Calculated properties

Task: estimate the binary-encounter-Bethe (BEB) theory on Hartree-Fock orbitals with an ωB97M-V threshold result for gaseous SnCl3(OEt) (name: trichloro(ethoxo)tin) (remark: not checked against measurements).
Answer: electron-impact TICS at 100 eV 18.1 Å², electron-impact TICS at 200 eV 14.3 Å², electron-impact TICS at 500 eV 8.32 Å² and electron-impact TICS at 1000 eV 5.03 Å²

Task: estimate the HSE06-D3(BJ)//r2SCAN+rVV10 result for the reaction Al(NH3)* + 3 F* → AlF3(NH3)(g) at the added Al atom (originally bonded to 5 F) on alpha-AlF$_{3}$ (01$\bar{1}$2) slab with one surplus AlF$_{3}$ formula unit on the surface (1.92 nm² surface cell) (remark: not checked against measurements; a state may be metastable).
Answer: desorption energy of the volatile etch product 2.47 eV

Q: What does HSE06 give for a nitrogen-on-silicon antisite defect ($\mathrm{N_{Si}}$) in beta-trisilicon tetranitride (total spin moment of 1 μB in the 0 charge state and 0 μB in the -1 charge state, with a metastable structure in the 0 charge state) (remark: such energies were too low in their lab check)?
A: The vertical emission energy for radiative electron capture at charge state 0 is 3.17 eV, the vertical absorption energy for exciting an electron from the defect at charge -1 to the conduction band is 4.90 eV, the vertical PL energy, valence band hole captured by the defect at q = -1 is 0.87 eV and the vertical photoionisation energy for hole release from charge state 0 is 2.60 eV.

Q: What does r2SCAN+rVV10 give for a single Rh_ad on bare, dimerized Si(100) (buckled, p(2×2)) (incl. any reaction with the surface) (remark: this method missed its lab check; an atom lies within the surface; it reacts with the surface, and a lower structure may well be missing)?
A: The adsorption energy relative to the isolated gas-phase atom (positive = exothermic) is 5.32 eV.

Q: What does ωB97X-D3(BJ) give for gaseous Ir(C2H4)2 (name: bis(ethylene)iridium)?
A: The Ir–C distance (center to ligand) is 2.118 Å and the C2H4-Ir-C2H4 angle is 180 degrees.

Task: estimate the rev-vdW-DF2 result for the reaction Rh(cod)(Cp)* + O* → Rh(cyclo[CCH2CH2CHCHCH2CH2CH])(Cp)* + OH* on Rh(211) (cod: 1,5-cyclooctadiene) (remark: this method puts whole depositions too far uphill).
Answer: surface reaction energy ΔE, each adsorbate in its own cell -1.67 eV

Task: estimate the r2SCAN+rVV10 result for a surface Al atom (bonded to F and 3 O; 1.6 Å below the adsorbate-free surface's top heavy atom) beside intact adsorbed HF on amorphous Al$_{2}$O$_{3}$ with a surface fluorine density of 7.2 nm⁻² (adsorbed at a surface density of 0.90 × 10¹⁴ per cm²) (remark: one small patch, and a learned potential made the glass; the surface is metastable, as it has a lower form; at best metastable, as a reacted form is lower; a bond of the surface opens).
Answer: bonded Al–F distance 1.65 Å, d$_{min}$(Al–O) 1.76 Å and maximum bond distance r$_{max}$(Al–O) 1.85 Å

Q: What does ωB97M-V/SMD//B3LYP-D4 with 12 explicit outer waters give for the acid dissociation [Si(H$_{3}$SiO$_{4}$)$_{2}$(OH)$_{2}$] ⇌ [Si(H$_{2}$SiO$_{4}$)(H$_{3}$SiO$_{4}$)(OH)$_{2}$]⁻ + H⁺ in water (ligand, in any protonation state: silicate) (remark: this method missed its lab check; the method's mean absolute error on like measurements is 1.6 log units)?
A: The acid dissociation constant (pKa) at 25 °C is 4.6 and the standard Gibbs free energy of reaction at 25 °C is 26.2 kJ mol⁻¹.

Task: estimate the r2SCAN+rVV10 result for AlMeCl2 adsorbed on α-cristobalite SiO2(101) with 4.9 single silanols per nm² (not dissociated, surface concentration 0.61E14 cm-2).
Answer: q$_{ads}$ (Bader, net) 0.05 e and vacuum-level change caused by the adsorbate 0.31 eV

Task: estimate the B2GP-PLYP-D3(BJ)//ωB97X-D3(BJ) result for the gas-phase ion-pair formation e⁻ + ZrCl2 → ZrCl⁺ + Cl⁻ + e⁻ (remark: not checked against measurements).
Answer: 0 K thermochemical limit for the reaction 8.40 eV

Q: What does TASK give for an O vacancy with added 2 H near the interface of amorphous Al2O3 on amorphous InGaZn4O7 (0.2 Å into the amorphous Al2O3 from interface 1) (remark: one site in one model; the passivant doesn't stay bonded at the defect; a nearby site is lower; a lower state of another sort isn't counted; its depth differs with its charge; the same calculation in HSE06 missed its lab check)?
A: The thermodynamic charge-state transition energy (+4/+2) measured from the valence band top of amorphous InGaZn$_{4}$O$_{7}$ is 0.70 eV.

Q: What does r²SCAN give for an In atom (bonded to 6 O; 3.42 Å from the defect) at an O vacancy holding two H (charge 0; as two H on metals; the missing O was bonded to 4 In; nearest metals In at 2.1 Å, In at 2.2 Å, In at 2.3 Å, In at 2.3 Å and In at 3.4 Å) in amorphous indium gallium zinc oxide with an atomic ratio of In:Ga:Zn = 10:1:1 (remark: such values missed their lab check, which had only other elements; a learned potential made the glass)?
A: The C_Q(¹¹⁵In) is 122 MHz and the EFG asymmetry parameter η is 0.43.